Calculated properties

HSE06+D3 gives 4H-SnS2 a volume per atom of 23.4 Å³/atom.

PET-OMat-S (machine-learned potential) predicts that ZnSiAs2 in R3m, no. 160 (at 6 GPa) has a volume per atom of 20.8 Å³/atom.

r2SCAN predicts that zinc blende InN (+2% axial strain in the [110] direction) has an E_strain of 2.722 meV/atom and a uniaxial normal stress (compression negative) of 2.878 GPa.

r2SCAN predicts that CoAl5 in Pmmm has a near-Fermi-level density of states (DOS, window half-width ≈ 0.2 eV) of 0.418 states/eV per atom.